DFT results

According to r2SCAN, NaCuO2 (C2/m) (face: (0 0 1)) has a surface energy weighted by Wulff facet area fractions of 0.59 J m⁻², a largest {hkl} Wulff area fraction of 50 %, a flatness of the crystal's equilibrium form of 2.45, an elongation of the Wulff shape of 1.21, a sphericity of the Wulff shape of 0.76 and a formation energy of a 5-nanometer particle of -1.091 eV atom⁻¹.
At the RPBE level, the (0001) surface of BaCu (P63/mmc) shows a RPBE activation energy for NH3 dissociation from the gas phase of 0.89 eV, a DFT-RPBE NH3 dissociation barrier relative to the adsorbed molecule of 1.25 eV, a RPBE transition-state energy for NH3 dissociation of 0.89 eV, a DFT-RPBE adsorption energy E_ad of molecularly adsorbed NH3 of -0.36 eV and a dissociative chemisorption energy of NH3 with fragments on neighbouring sites at the RPBE level of -0.95 eV.
At the r2SCAN level, the (100) surface plane of titanium diarsenide (Pnnm, no. 58) shows a surface energy per unit area of 0.92 J m⁻².
According to r2SCAN+rVV10, Yb4AuGa3 (Im-3m, no. 229) has a crystallographic density D_x of 10.28 g/cm3, an energy above the convex hull of competing phases of 6 meV per atom, a cohesive energy (E_coh) of 3.44 eV atom⁻¹ and a total DOS at the Fermi energy of 0.86 per eV per atom.
At the r2SCAN level, the (10-12) surface plane of YNiP (P63/mmc, no. 194) shows an adsorption energy E_ads of C at the r2SCAN level of 2.47 eV.
At the r2SCAN level, the (201) surface of Y2MgGa2 (P4/mbm) shows a work function Φ of 3.75 eV.
At the r2SCAN level, the (01-15) surface plane of ScAlCO (R-3m, no. 166) (remark: may be polar) shows a surface energy per unit area of 1.98 J m⁻².
At the r2SCAN+rVV10 level, La2ThTe3 (I4/mmm, no. 139) shows a crystallographic density D_x of 7.54 g/cm3, an energy above the convex hull of competing phases of 36 meV per atom, a cohesive energy (E_coh) of 5.34 eV atom⁻¹ and a total DOS at the Fermi energy of 0.73 per eV per atom.
According to r2SCAN+rVV10, a neutral S vacancy defect (Vac(S)) in SnTaS2 (P63/mmc, no. 194) has a change in total cell magnetization due to one vacancy of 0.00 μ_B.
At the r2SCAN+rVV10 level, Cd4PCl5 (C2/m, no. 12) shows a formation enthalpy of -1.06 eV atom⁻¹.
According to r2SCAN, Li2Er8H8S9 (R3m, no. 160) (remark: 4f moments left out) has a magnetic moment of 0.00 μ_B/atom.
Measurements on PoO2 (Fm-3m) find a formation enthalpy of -60 kcal/mol, or -0.867 eV/atom (298 K). According to r2SCAN+rVV10, polonium dioxide (Fm-3m, no. 225) has a formation enthalpy of -1.10 eV atom⁻¹.